Simulation summary

We ran DFT (PBEsol) on SrPtZn (P-6m2) and found that its lowest ω_opt(Γ) (< 0 if imaginary) is 88.27 cm^-1, its e-ph resistivity at 300 K (I ∥ ab) is 9.194 uOhm cm, its phonon-induced electrical resistivity in the c direction at 300 K is 22.56 uOhm cm, its total EPC strength λ is 0.244 and its conduction-electron mean free path at 300 K is 14.74 nm. When GaAl5PAs5 (P3m1) is calculated with HSEsol, the calculated minimum direct band gap is 2.143 eV. When LuInGa2N4 (I-4) is calculated with PET-MAD-S 1.6 (machine-learned potential), the elastic stiffness constant C44 is 98.61 GPa, the Poisson's ratio (Voigt–Reuss–Hill average) is 0.323, the isotropic aggregate V_P is 5.661 km s⁻¹, the v_t (polycrystal) is 2.896 km s⁻¹ and the Debye temperature Θ_D from the average sound velocity is 405.8 K. When SrZn2GaSi (I4mm) (+1.6% uniaxial strain along [100]) is calculated with r2SCAN meta-GGA (remark: without LO-TO splitting), the top zone-centre optical mode is 312 cm^-1. When Ba2AlNbO6 (Fm-3m) (+1.2% uniaxial strain along [111]) is calculated with r2SCAN meta-GGA, the static dielectric constant is 29.9. We ran DFT (PBEsol) on CsZnAs (P4/nmm) (remark: without LO-TO splitting) and found that its top zone-centre optical mode is 202 cm^-1. When Cd4SnS5 (I4/mmm) is calculated with PET-OMAD-S (machine-learned potential) (remark: without LO-TO splitting), the top zone-centre optical mode is 262 cm^-1. We ran HSE12s on AlVO4 (F-43m) and found that its calculated minimum direct band gap is 5.530 eV.